Calculated properties

crystal & symmetry & case & method & result & experiment \\
\hline
perovskite lanthanum scandium oxide & - & - & r2SCAN & calculated density 5.78 g/cm3; formation energy ΔE_cp relative to the most competing phases -63 meV per atom; atomisation energy per atom 7.13 eV atom⁻¹ & density 5.786 g/cm³ (perovskite, from unit-cell volume) \\
Y2GaGe6 (yttrium gallium germanide) & C2/m & treated as non-magnetic & r2SCAN & calculated density 6.19 g/cm3; atomisation energy per atom 4.22 eV atom⁻¹; DOS(E_F) 0.278 per eV per atom & - \\
Ti3GeO8 & C222 & - & r2SCAN & calculated density 4.26 g/cm3; formation energy ΔE_cp relative to the most competing phases 30 meV per atom; atomisation energy per atom 6.31 eV atom⁻¹ & - \\
Sc3SnO (scandium tin oxide) & Pm-3m & - & r2SCAN & calculated density 5.14 g/cm3; formation energy ΔE_cp relative to the most competing phases 79 meV per atom; atomisation energy per atom 5.25 eV atom⁻¹; DOS(E_F) 1.03 per eV per atom & - \\
YTa2N4 (yttrium tantalum nitride) & Pnma & - & r2SCAN & calculated density 10.26 g/cm3; formation energy ΔE_cp relative to the most competing phases 75 meV per atom; atomisation energy per atom 7.09 eV atom⁻¹; DOS(E_F) 0.28 per eV per atom & - \\
ZrTi2Sb (zirconium titanium antimonide) & Cmcm & - & r2SCAN & calculated density 6.41 g/cm3; formation energy ΔE_cp relative to the most competing phases -30 meV per atom; atomisation energy per atom 4.98 eV atom⁻¹; DOS(E_F) 0.51 per eV per atom & - \\
Sc-Ni-Al compound Sc2NiAl8 & P4/mmm & - & r2SCAN & calculated density 3.35 g/cm3; formation energy ΔE_cp relative to the most competing phases 4 meV per atom; atomisation energy per atom 4.27 eV atom⁻¹; DOS(E_F) 0.28 per eV per atom & - \\
La-Co-Sn compound La4CoSn & F-43m & - & r2SCAN & calculated density 6.86 g/cm3; formation energy ΔE_cp relative to the most competing phases 133 meV per atom; atomisation energy per atom 4.23 eV atom⁻¹; DOS(E_F) 1.10 per eV per atom & - \\
TlPbBi & Cmc21 & - & r2SCAN & calculated density 10.41 g/cm3; formation energy ΔE_cp relative to the most competing phases -30 meV per atom; atomisation energy per atom 2.44 eV atom⁻¹; DOS(E_F) 0.34 per eV per atom & - \\
BaMg3Ge2 (barium magnesium germanide) & C2/m & - & r2SCAN & calculated density 4.01 g/cm3; formation energy ΔE_cp relative to the most competing phases 48 meV per atom; atomisation energy per atom 2.95 eV atom⁻¹; DOS(E_F) 0.32 per eV per atom & - \\
L12 ScAl3 & Pm-3m & - & r2SCAN & calculated density 3.06 g/cm3; formation energy ΔE_cp relative to the most competing phases -83 meV per atom; atomisation energy per atom 4.18 eV atom⁻¹; DOS(E_F) 0.30 per eV per atom & density 3.032 g/cm³ (X-ray density) \\
double perovskite BiYBa2O6 & Fm-3m & - & r2SCAN & calculated density 6.97 g/cm3; formation energy ΔE_cp relative to the most competing phases 7 meV per atom; atomisation energy per atom 5.42 eV atom⁻¹ & - \\